Simulation summary

Task: estimate the DFT-r2SCAN result for a substitutional O impurity at the N site (O_N) (site 4 of 8) in ordered Zr0.5Ti0.5VN2 (space group #160) (12.5% O).
Answer: lattice constant a 3.032 Å, c-axis lattice parameter 58.89 Å, ⟨d⟩ from the doped site to its 6 NNs 2.213 Å and volumetric strain based on volume per atom 1.013 %

Q: What does DFT-r2SCAN give for a substitutional In impurity at the Cd site (InCd) (site 1 of 3) in ordered Mg0.4Cd0.6Te (space group #8) (1 in 9)?
A: The lattice constant a is 15.33 Å, the b-axis lattice constant is 4.651 Å, the c-axis lattice parameter is 11.31 Å, the ⟨d⟩ from the doped site to its 4 NNs is 2.958 Å and the volumetric strain based on volume per atom is 1.281 %.

Q: What does r²SCAN+rVV10 give for a substitutional I impurity at the Se site (ISe) (site 1 of 2) in Ge3Se2Te (space group #156) (1 in 8)?
A: The lattice constant a is 4.047 Å, the c-axis lattice parameter is 10.68 Å, the ⟨d⟩ from the doped site to its 3 NNs is 2.974 Å and the volumetric strain based on volume per atom is 3.391 %.

Q: What does DFT-r2SCAN give for a substitutional Sr impurity at the Sc site (SrSc) in 2H-ScCuO2 (1 in 8)?
A: The lattice constant a is 3.283 Å, the c-axis lattice parameter is 11.36 Å, the ⟨d⟩ from the doped site to its 6 NNs is 2.371 Å and the volumetric strain based on volume per atom is 4.261 %.